With rev-vdW-DF2, we obtain for the reaction CH3N(CH3)CH2CH2NCH2* → CH3N(CH3)CH2CH2NCH* + H* on Al-terminated Ni2Al3(10-11) a C-H separation at the saddle point for the dissociating bond of 1.68 angstrom, a ν_imag of the transition state (magnitude, slab frozen) of 766 1/cm, a transition-state net Bader charge of the adsorbate of -1.70 e and a zero-point energy contribution to the forward activation barrier of -0.14 eV.

Calculations on the etch step (*Si)(*SiH)SiH2 + H(g) → (*Si)SiH3 + *SiH• (H• breaking the Si-Si chain bond; once the site has reacted with 1 H2) on Si(110), with one H on each top Si atom (1.25 nm² cell) with r2SCAN+rVV10 yield a new Si-H bond length in the product of 1.48 angstrom.

With r2SCAN+rVV10, we obtain for the reaction Si-O + H2 → Si-H + H-O of one molecule with one Si-O bond in densified amorphous SiO2 (at one 1.63 Å bond picked as typical, with the attacked Si bonded to 4 O, and the leaving O to 2 Si at an angle of 131° to the bond, at the transition state) (remark: the glass is a bond-switching model; a higher saddle may lie on the way) a q_Bader(attacked Si) of 3.21 e, a Bader effective charge of the departing O atom of -1.55 e, a Bader effective charge of the attacking H atom from the molecule of -0.61 e and an atoms-in-molecules (AIM) net charge of the transferred hydrogen of 0.59 e.

Calculations on a Si• dangling bond, back-bonded to C, C and O, near the SiO2/3C-SiC(001) interface (0.8 Å into the 3C-SiC from interface 1, total charge 0, reaction: Si• + HF → Si-F + H) with r2SCAN + harmonic transition-state theory (remark: one path at one site in one model; the released atom ends up bonded, not free; only H's modes are counted, with one too many at the saddle; no tunnelling; not checked against measurements) yield a forward-rate isotope ratio, H over D, at T = 125 °C of 2.1 and a forward-rate isotope ratio, H over D, at T = 400 °C of 1.5.

Calculations on the carbon–germanium complex (C(O)–Ge(Zr)) in monoclinic zirconia in P21/c (charge +1, spin 1/2, on the O site with 4 Zr at a mean 2.21 Å, about C1 symmetry, nucleus: Zr with 7 O at 2.01 to 2.43 Å, 3.39 Å from the atom with the most spin) with r2SCAN on HSE06 geometries (remark: this charge is never the stable one) yield a quadrupolar coupling constant of ⁹¹Zr of -39.0 MHz and a N↑ − N↓ in the atom's Voronoi cell of 0.008 electrons.

With r2SCAN with HSE06 band edges, we obtain for zirconium-site copper (Cu(Zr)) in zircon-type ZrSiO4 (remark: this method missed its lab check) an upper limit of the stable charge-state range of 1 e and a lowest stable defect charge state of -3 e.

With PBE0-D3(BJ)/SMD//B3LYP-D4 with 12 explicit outer waters, we obtain for the reaction [Ir(H2O)6]³⁺ + C3H3N2⁻ ⇌ [Ir(C3H4N2)(OH)(H2O)4]²⁺ + H2O in aqueous solution (ligand, in any protonation state: imidazole) (remark: the same calculation in ωB97M-V/SMD missed its lab check; the method's mean absolute error on like measurements is 3.3 log units) a base-10 logarithm of the binding constant K at 25 °C of 25.0.

Calculations on AlCpCl adsorbed on Al/Cu-terminated η2-CuAl(001) (axes b < c < a) with rev-vdW-DF2 (remark: this method missed its lab check) yield a formation energy referenced to solid Al and gas-phase CH4, HCl and H2 of 3.56 eV.

Calculations on the tellurium–vacancy complex (Te(P)–V(Ga)) in cubic gallium phosphide (charge +1, spin 3/2, about C3v symmetry, nucleus: Te with 3 Ga at 2.68 Å, part of the defect, 3.52 Å from the atom with the most spin) with HSE06 (remark: the ground state is unsure; the isotropic part lacks core polarization; in a test radical the isotropic part was over 25% off the all-electron value) yield an isotropic ¹²⁵Te hyperfine coupling a of -629 MHz and an anisotropic ¹²⁵Te hyperfine constant b (A∥ = a + 2b) of -50.5 MHz.

With rev-vdW-DF2, we obtain for solid Au(C12H27P)(C6H9) (C12H27P has SMILES CC(C)(C)P(C(C)(C)C)C(C)(C)C, C6H9 has SMILES [C-]#CC(C)(C)C) (molecular crystal, P n a 2₁, 4 formula units in the unit cell) a ρ of 1.624 g/cm3, a minimum cell length of 11.130 angstrom, an intermediate unit cell dimension of 12.892 angstrom, a max(a, b, c) of 13.694 angstrom and a wavenumber of the lowest-lying optical phonon at the Brillouin zone center of 23 1/cm.

Calculations on the reaction Co(iPr-amd)2* + H* → Co(iPr-amd)* + HiPr-amd* on Co(0001) (HiPr-amd: N,N'-diisopropylacetamidine, iPr-amd: N,N'-diisopropylacetamidinate) with harmonic transition-state theory on rev-vdW-DF2 (remark: this method missed its lab check on barriers; DFT didn't follow the whole path) yield a common logarithm of the rate constant of the back reaction in s⁻¹ per site, at 300 °C and unit coverages of 5.9.

Calculations on a C atom (in C9H21O3Ti; bonded to 3 H and C; one of 6 alike) of the adsorbed product of the step O-H* + Ti(OiPr)4 → O-Ti(OiPr)3* + iPrOH on wurtzite ZnO(10-10) hydroxylated to 3.0 terminal and 3.0 bridging OH plus 3.0 adsorbed H2O per nm² (surface concentration Γ = 0.75 nm⁻²) with HSE06 ΔSCF on r2SCAN+rVV10 geometries (remark: not checked against measurements; the product may have lower forms) yield a core-level C 1s binding-energy shift (relative to C bonded to 3 H and C in gaseous Ti(OiPr)4) of -0.48 eV.

Calculations on the sulfur–strontium complex (S(O)–Sr(Hf)) in monoclinic hafnium oxide (charge -1, spin 1/2, on the O site with 3 Hf at a mean 2.08 Å, about C1 symmetry, nucleus: Sr with 6 O at 2.27 to 2.47 Å and 1 S at 2.92 Å, part of the defect, 2.92 Å from the atom with the most spin) with HSE06 (remark: this charge is never the stable one) yield a f-projected spin magnetization within the atom's PAW sphere of 0.002 electrons.

Calculations on ZnO:P (P63mc, [P] = 1.2×10²¹ cm⁻³, 2.78% of Zn sites) (neutral dopants repeated periodically, r2SCAN lattice constants of the undoped host, site symmetry m (Cs), SOC neglected) with TASK on r2SCAN geometries (remark: the same calculation in HSE06 missed its lab check; another form is close in energy, and other methods may prefer it) yield a theoretical shift in bandgap energy from the undoped to the doped crystal (host-like band edges) of 0.154 eV.

With rev-vdW-DF2//r2SCAN+rVV10, we obtain for the reaction HCl(g) → HCl(surface, split or whole) on initially bare diamond(100), with symmetric dimers (2×1), after adsorbing 4.0 HCl per nm² (simulation cell with a 1.01 nm² cross-section parallel to the surface) (remark: r2SCAN+rVV10 missed its lab check on metals; r2SCAN+rVV10's magnetism here may be an artefact) an average reaction energy from zero to this coverage of -3.30 eV and a mean reaction energy between 1.0 nm⁻² and this coverage of -3.31 eV.

With ωB97X-D3(BJ), we obtain for gaseous Ni(OH)(hfac)⁻ (doublet, anion of: (hexafluoroacetylacetonato)(hydroxo)nickel) a shortest Ni–O bond length (central atom to ligand) of 1.857 angstrom, a longest Ni–O distance from the central atom to a ligand of 2.018 angstrom, a θ_min(O–Ni–O) of 89 deg and a maximum O-Ni-O angle of 136 deg.

Calculations on a W atom (bonded to 12 W at 2.61 to 3.30 Å; 3.4 Å from the defect's centre; 1.5 Å into the electrode from the electrode's outer plane that the polarization points towards) at Al on W's site (0.6 Å outside the electrode's outer plane that the polarization points towards) in a stack of orthorhombic-phase Hf0.5Zr0.5O2 layer contacted on both sides by W(001), with oxygen added at 6.0 atoms nm⁻² with PBEsol ΔSCF on r2SCAN geometries (remark: atoms' shifts narrowly missed their lab check; one small model of the interface; the stack has a lower, rebuilt form) yield a Fermi-level-referenced W 4f7/2 binding energy (calibrated with one measured line) of 30.97 eV, a W 4f core-level shift relative to the mean binding energy inside the defect-free electrode of -0.08 eV, an initial-state (IS) core-level shift ΔEIS of W 4f, with the mean binding energy inside the electrode of the defect-free system taken as zero of -0.05 eV and a W 4f CLS, final-state part (ref. electrode interior mean, no defect) of -0.03 eV.

With r2SCAN with semicore states, we obtain for an O atom (bonded to 2 In and 1 Ga at 1.84 to 2.17 Å) in non-crystalline In–Ga–Zn oxide with [In]:[Ga]:[Zn] = 2:1:3 (undefected host, quenched structure no. 6) (remark: such values missed their lab check; a learned potential made the glass) a ¹⁷O C_Q of 4.48 MHz.

With r²SCAN, we obtain for an O atom (bonded to 3 Ga; 2.98 Å from the defect) at an O vacancy holding one H (charge -1; as H on metal; the missing O was bonded to 3 Ga; nearest metals Ga at 1.4 Å, Ga at 1.7 Å, Ga at 2.1 Å, Ga at 3.1 Å and Ga at 3.5 Å) in amorphous-phase Ga2O3 (remark: not checked against measurements; a learned potential made the glass; metals trap two of the electrons; without the cell's charged background, about 0.2 eV higher per unit of positive charge; with the core hole its sign may differ) an initial-state O 1s binding energy relative to the average for oxygen in the defect-free film of -0.33 eV and a defect-induced initial-state shift in the O 1s binding energy of the same atom of -0.04 eV.

Calculations on MoCl4* → MoCl3* + Cl* on Si-terminated tetragonal MoSi2(112) with 8.1 Cl/nm² preadsorbed (1.24 nm² of surface per periodic cell) with harmonic transition-state theory on r2SCAN+rVV10//rev-vdW-DF2 (remark: the same calculation in rev-vdW-DF2 missed its lab check on clean surfaces' barriers; the layer has a lower arrangement that the search missed; the surface itself rearranges; may include a further rebuilding of the surface; no saddle, and the path may rise further; may be too fast, as any rise to the separated fragments isn't counted) yield a log10 γ (reaction probability per gas-phase collision with the surface, no blocking by the layer, 300 °C) of -22.0.

Calculations on one CO2 molecule in borosilicate glass with four B to 15 Si (modelled as Si30B8O72) (at one cell's bottleneck, in a ring of 6 Si, 2 B and 8 O atoms, centred 1.98 Å from the nearest atom of the undisturbed glass, closest contact C to O 2.32 Å) with r2SCAN+rVV10 (remark: not checked against measurements; the glass is a bond-switching model) yield an activation energy of permeability (peak of the lowest-barrier path across the glass, gas-phase reference) of 0.71 eV, an energy barrier for diffusion along the easiest path through the glass (highest point minus lowest-energy site) of 1.27 eV and a ZPE correction to the permeation barrier of 0.04 eV.

With harmonic transition-state theory on rev-vdW-DF2, we obtain for the bond scission of adsorbed IrO(CH2CHCHCH2) that gives Ir(CH2CHCHCH2)* and O* on iridium (211) (remark: this method missed its lab check on barriers) a log10(kf/s⁻¹) at 200 °C of 7.6, a log10(kf/s⁻¹) at 300 °C of 8.6, a log10(kf/s⁻¹) at 400 °C of 9.3 and a common logarithm of the rate constant of the back reaction in s⁻¹ per site, at 300 °C and unit coverages of 2.6.

Calculations on an added boron atom in amorphous Ti60Ni40 (in one cell, at the highest saddle of the easiest endless path, with nearby atoms Ni 1.90, Ni 1.92, Ti 2.19, Ti 2.31, Ti 2.40, Ti 2.41 Å away) with r²SCAN (remark: a learned potential made the glass; no mode is imaginary here, as the unstable one also moves the host) yield a lowest of the three normal-mode frequencies of boron in a rigid host of 255 1/cm, a B vibrational frequency (host atoms fixed, middle of three modes) of 490 1/cm and a frequency of the highest of three localized B vibrations with the host held fixed of 681 1/cm.

Calculations on an In atom (bonded to 6 O at 2.11 to 2.19 Å) in non-crystalline In–Ga–Zn oxide with [In]:[Ga]:[Zn] = 5:1:6 (undefected host, quenched structure no. 7) with LAK on r2SCAN geometries (remark: such values missed their lab check, which had only other elements; a learned potential made the glass) yield a ¹¹⁵In nuclear quadrupole coupling constant (C_Q) of 78 MHz.

With rev-vdW-DF2//r2SCAN+rVV10, we obtain for the etch step *InCl + HCl(g) → *InCl-Cl + H (on 1 As), where Cl is shared with In (HCl splitting its H-Cl bond; once the site has reacted with 1 HCl) on clean InAs(110) surface (computational cell spanning 1.57 nm² in the surface plane) (remark: not checked against measurements; a barrierless path may exist; the molecule first splits at other atoms) an activation energy relative to an intermediate of 0.60 eV, a transition-state energy minus the sum of the isolated reactant energies of -0.34 eV and a reverse activation barrier measured from an intermediate state of 0.46 eV.

With HSE06-D3(BJ)//r2SCAN+rVV10, we obtain for the etch step (*N)2(*NH)TiF + HCl(g) → (*N)2TiClF···*NH2 (HCl adding across the Ti-N back bond (to *NH); Ti in place of the reacting Si atom) on β-Si3N4(0001) with 6.0 NH2 and 6.0 NH per nm² (1.50 nm² cell) a theoretical electronic band gap of the thin slab prior to the step, with surface states included of 4.07 eV, a highest occupied level of the slab relative to the vacuum level before reaction of -5.12 eV, an energy of the lowest unoccupied state of the initial slab, referenced to vacuum of -1.05 eV, a theoretical band gap Eg of the thin slab after reaction (surface states included, any gas-phase product removed) of 3.55 eV, a vacuum-aligned highest occupied level of the product slab, free of gaseous products of -5.68 eV and a bottom of the slab's unoccupied states relative to vacuum at the end of the step, with any evolved gas removed of -2.13 eV.

Calculations on H in place of one Al atom in the top plane of the Al/Ru-terminated RuAl(110) surface (H sits at the side of the vacancy, whose formation is included) with rev-vdW-DF2 yield a height h of H above the top atoms of the bare surface of 0.76 angstrom, a displacement Δr of H from its nominal lattice site of 1.73 angstrom, a H–Ru NN distance of 1.76 angstrom, a Bader charge of the hydrogen atom of -0.23 e and a maximum host-atom displacement Δr_max of 0.22 angstrom.

Calculations on interstitial H near the interface of amorphous Al2O3 on bixbyite In2O3(001) (1.3 Å into the bixbyite In2O3 from interface 2, bonded to 1 O at charge +1, bonded to 1 In at charge -1, Fermi level at the VBM of bixbyite In2O3, against H2 molecules) with HSE06 (remark: one site in one model; its depth differs with its charge; not checked against measurements) yield a ΔHf (q = -1) of 4.94 eV.

With HSE06 on r2SCAN geometries, we obtain for an H atom (neighbours Zn at 1.81 Å (which has 3 O), In at 1.85 Å (4 O); nearest O at 2.52 and 2.64 Å) at interstitial H (charge -1; as H on metal; nearest metals Zn at 1.8 Å, In at 1.9 Å, Zn at 2.3 Å, Zn at 2.9 Å and In at 3.5 Å) in non-crystalline In-Zn oxide of metal composition In:Zn = 2:1 (remark: such values missed their lab check, which had only other elements; a learned potential made the glass; usually not the lowest form at this charge) an electric quadrupole coupling constant C_Q of the ²H nucleus of 0.062 MHz and an asymmetry ηQ of the quadrupole coupling tensor of 0.22.

With PBEsol, we obtain for a single V adatom on bare GaN(10-10) (remark: the same calculation in r2SCAN+rVV10 missed its lab check on metal adatoms; the adatom is metastable, as it's lower once it enters or rearranges the surface; functionals disagree on its spin) an adatom adsorption energy, E_ads = E(slab+atom) − E(slab) − E(atom) of -3.938 eV.

With PBEsol on HSE06 geometries, we obtain for carbon-site fluorine adjacent to silicon-site vanadium in 4H-silicon carbide (4H polytype, charge +2, spin 1, on the hexagonal site of C and the quasi-cubic site of Si, about C1 symmetry, nucleus: C with 3 Si at 1.85 to 1.86 Å and 1 V at 1.99 Å, 1.99 Å from the atom with the most spin) a ¹³C Fermi contact term a of -12.4 MHz, a ¹³C anisotropic hyperfine parameter b (A∥ = a + 2b) of 0.31 MHz and a N↑ − N↓ in the atom's Voronoi cell of -0.005 electrons.

Calculations on the reaction Y-O + NH3 → Y-NH2 + H-O of one molecule with one Y-O bond in vitreous Y2Si2O7 (yttrium–oxygen bond of 2.3 Å taken as representative, attacked yttrium with 7 O neighbours, leaving oxygen bonded to 1 Si and 3 Y at 98°, 105° and 129° to the bond, before any molecule is present) with r2SCAN+rVV10 (remark: a learned potential made the glass) yield a q_Bader(attacked Y) of 2.29 e and a Bader effective charge of the departing O atom of -1.56 e.